Computed values

Crystal	Symmetry	System	Functional	Remark	Result
zabuyelite (Li<sub>2</sub>CO<sub>3</sub>)	-	evaluated at temperature T = 300 K	r²SCAN	-	four phonon percent of heat carrying phonons scattering 15; tunnelling percent of conductivity 3
orthorhombic MgSnAsP	I2<sub>1</sub>2<sub>1</sub>2<sub>1</sub>	-	r²SCAN+rVV10	-	rms displacement along one axis at 0 K (Mg) 0.061 Å; rms displacement along one axis at 0 K (Sn) 0.039 Å; rms displacement along one axis at 0 K (As) 0.044 Å; rms displacement along one axis at 0 K (P) 0.052 Å
interface between Fe and SiO<sub>2</sub>	-	-	r²SCAN	a learned potential made the glass	unrelaxed work of separation 1.627 J/m²
tetragonal Pt<sub>3</sub>AuBe<sub>2</sub>	P4/mmm	197Au Mössbauer spectroscopy	r²SCAN	-	quadrupole splitting (Au) 0.38 mm/s; field gradient Vzz (Au) 3.55 ×10²¹ V/m²; field gradient's asymmetry (Au) 0.00
monoclinic Cs<sub>2</sub>Hg<sub>2</sub>NiBr<sub>8</sub>	C2/m	-	r²SCAN+U+rVV10	-	energy above hull 49 meV/atom; density 5.26 g/cm³; formation energy with spin-orbit coupling -1.019 eV/atom
monoclinic TaS<sub>3</sub>	P2<sub>1</sub>/m	-	r²SCAN + spin-orbit coupling	The undoped crystal's own electrons and holes change the coefficient by 10 μV/K or more up to 10¹⁹ per cm³ at 300 K, up to 10²⁰ at 600 K and up to 10²⁰ at 900 K, and the second set's often at heavier doping and lower temperature too. Those values, of which some even have their sign reversed, hang on the gap, and on giving electrons and holes the same relaxation time. r2SCAN usually makes a gap too narrow. HSE06 gives these bands a gap of 0.49 eV	undoped Seebeck coefficient (300 K) 11 μV/K; undoped Seebeck coefficient (900 K) -14 μV/K
trigonal BaGeIrO<sub>6</sub>	P312	-	r²SCAN	-	rms displacement along one axis at 0 K (Ba) 0.039 Å; rms displacement along one axis at 0 K (Ge) 0.036 Å; rms displacement along one axis at 0 K (Ir) 0.028 Å; rms displacement along one axis at 0 K (O) 0.056 Å
monoclinic Li<sub>4</sub>MnSbO<sub>6</sub>	C2	-	r²SCAN + spin-orbit coupling	-	orbital moments (spins along [0.93 0.30 1], Mn) -0.015 μB; orbital moments (spins along [−0.66 1 −0.75], Mn) -0.015 μB